DFT results

When monoclinic Ga5P3NAs [Cm] is calculated with PBE+D3(BJ) (remark: doubtful: it includes the strain energy of another functional's geometry), the energy relative to the composition-weighted average of Ga5P4As and Ga5N4As in their Cm forms is 54.98 meV per atom.